Computed values

## pristine amorphous HfO₂ surface, etch step *HfBr2 + HBr(g) → *HfBr2-Br + H (on 1 O) (HBr splitting its H-Br bond; once the site has reacted with 2 HBr), simulation cell with a 1.19 nm² cross-section parallel to the surface
rev-vdW-DF2//r2SCAN+rVV10 results
remark: not checked against measurements; a barrierless path may exist; a higher saddle may lie on the way; one patch of a glass that a learned potential made; other bonds change too; the product isn't quite the equation's
reverse reaction barrier: 1.33 eV

## gas-phase ligand exchange RhCp(CO)2 + AlH3 → RhH(CO)2 + AlH2Cp
PW6B95-D3(BJ)//ωB97X-D3(BJ) results
remark: not checked against measurements
H(products) − H(reactants) at 298 K: 82.1 kJ mol⁻¹

## an isolated pair of neutral Li and N atoms, lowest electronic state found, head-on collision, by centre-of-mass energy
scalar-relativistic r2SCAN results
remark: not checked against measurements
r_min(E = 1000 eV): 0.1458 Å
r_min(E = 3000 eV): 0.0683 Å

## monoclinic zirconium oxide, Y on the Zr site adjacent to an interstitial H atom, charge 0, C1 symmetry, local vibrational mode: the highest of 2, mainly a stretch of O-H
DFT (r2SCAN) results
remark: the neighbours' giving way would lower it by roughly 2%
anharmonic fundamental wavenumber without mode coupling: 3359 cm-1
anharmonic wavenumber of the first overtone: 6520 cm-1
anharmonic fundamental frequency with H replaced by D: 2480 cm-1
anharmonic isotopic frequency ratio ν_H/ν_D: 1.354
relative anharmonic shift from the harmonic wavenumber: -5.3 %

## amorphous In-Ga-Zn-O (In:Ga:Zn = 4:2:3), O atom (bonded to 1 In, 1 Ga and 1 Zn at 1.84 to 2.09 Å), no defects, quench #1
r2SCAN with semicore states results
remark: such values missed their lab check; a learned potential made the glass
¹⁷O C_Q: 4.24 MHz

## formation of [NbOF(OH)₄]²⁻(aq) and H⁺(aq) from [NbOF(OH)₃(H₂O)]⁻(aq)
ωB97M-V/SMD//B3LYP-D4 with no outer waters and a literature proton hydration energy results
remark: this method missed its lab check; the method's mean absolute error on like measurements is 4.1 log units
−log₁₀ K_a (T = 25 °C): 13.4
standard free energy of reaction (ΔG°_r, 25 °C): 76.6 kJ mol⁻¹

## amorphous indium gallium oxide with an atomic In:Ga ratio of 3:1, O atom (bonded to 2 In and 1 Ga; 2.12 Å from the defect) at interstitial H (charge +1; as a hydroxyl; nearest metals Ga at 2.5 Å, In at 2.7 Å, Ga at 2.9 Å, Ga at 3.2 Å and In at 3.2 Å)
HSE06 on r2SCAN geometries results
remark: such values missed their lab check; a learned potential made the glass
¹⁷O C_Q: 4.07 MHz

## electron-impact cracking of SiF₂(OH) gas to SiF(OH)⁺ + F + 2e⁻
CCSD(T)//ωB97X-D3(BJ) results
remark: not checked against measurements
thermodynamic threshold energy at 0 K: 14.42 eV

## bare TiN(100) surface, reaction Mo(C6H6)2 → C12H11Mo* + H* (by C-H scission, with the H going to the surface's N), cell footprint 1.16 nm²
optB88-vdW//r2SCAN+rVV10 results
remark: not checked against measurements; a structure isn't fully relaxed
reaction energy with the products still adsorbed, referenced to the separated reactants: 0.02 eV

## zircon-type ZrSiO₄, Zr vacancy, charge +1, spin 1/2, about C1 symmetry, nucleus: O with 1 Si at 1.60 Å and 2 Zr at 2.15 to 2.30 Å, 2.76 Å from the atom with the most spin
DD-PBE0 on HSE06 geometries results
remark: the state is in doubt
¹⁷O isotropic hyperfine coupling constant: -1.23 MHz
uniaxial hyperfine constant b of the oxygen-17 nucleus (A∥ = a + 2b): -4.18 MHz
¹⁷O C_Q: -2.81 MHz
N↑ − N↓ in the atom's Voronoi cell: 0.021 electrons

## nickel monoaluminide in Pm3̄m, Nb on the Ni site
DFT (r2SCAN) results
defect relaxation volume (216-site supercell): 12.5 Å^3
distance from the point-defect atom to the closest aluminum atom: 2.60 Å
net atomic charge of the Nb defect atom from Bader analysis: -1.20 e

## MoO(OH)Cl2 adsorbed on Si-terminated tetragonal MoSi2(112)
rev-vdW-DF2 results
d(Mo_ads–Si_surf), shortest: 2.52 Å
shortest bond between an Mo atom of the adsorbate and an Mo atom of the surface: 3.10 Å
d(Cl_ads–Si_surf), shortest: 2.18 Å
d(O_ads–Si_surf), shortest: 1.70 Å
d(O_ads–Mo_surf), shortest: 2.14 Å
max. Mo-Cl bond length (adsorbate): 2.71 Å